Computed values

NiRu2 (Immm) | PET-OMat-S (machine-learned potential) (remark: without LO-TO splitting) | highest optical phonon frequency at Γ 240 1/cm
W3AlC2 (P6_3/mmc), ε_biax = +2.25% in the (0001) plane, all other strains zero | LDA | average distance from each atom to its closest neighbor 2.235 Å | smallest first-neighbour distance of tungsten 2.096 Å | d_max from W to its first coordination shell 2.190 Å
SnSi5C6 (Cm), -3.6% (001) biaxial strain | PBEsol | atomic volume 10.6 Å^3/atom
YCuOS (Pmm2), +1.6% (001) biaxial strain | MACE-MPA-0 (machine-learned potential) | lowest q = 0 optical phonon frequency ν_opt (minus sign if imaginary) 91.82 1/cm
rock-salt LaTe (Fm-3m) | r2SCAN | density of states N(E) averaged over approximately E_F ± 0.2 eV 0.675 states/eV per atom | avg. Fermi velocity v_F 6.702 10⁵ m/s | Hill shear modulus 23.40 GPa | VRH-averaged elastic modulus E 61.89 GPa | elastic stiffness coefficient c11 145.7 GPa | elastic stiffness coefficient c12 14.35 GPa
PbHg2ZnTe4 (Pmm2) | PBEsol | atomic volume 35.1 Å^3/atom
Ca3ZnO4 (Pmm2) | PBE0@PBE | calculated band-gap energy 4.12 eV
ordered Nb3In0.5Ga0.5 (Pm-3), constrained to the Nb6InSn lattice | PBEsol | average distance from each atom to its closest neighbor 2.651 Å | average distance from the Ga site to its 12 nearest neighbors 2.922 Å
PbBr2, sheet, +2.4% biaxial strain in its plane | MS2 | E_strain 3.644 meV/atom | average in-plane stress σ_2D (+ tensile, − compressive) 0.457 N/m
BaPbTi2O6 (I4mm) | GLLB-SC | calculated band-gap energy 3.70 eV
ordered Mg0.25Cd0.25Zn0.5O (Amm2), -2.4% (001) biaxial strain | PBE | cell parameter a 3.274 Å | lattice parameter b 7.802 Å | unit cell dimension c 8.568 Å | theoretical density 5.030 g/cm3 | average distance from each atom to its closest neighbor 1.997 Å | smallest first-neighbour distance of oxygen 1.967 Å
Cs2AgAlH6 (Fm-3m) | revPBE | E_form 0.03 eV per atom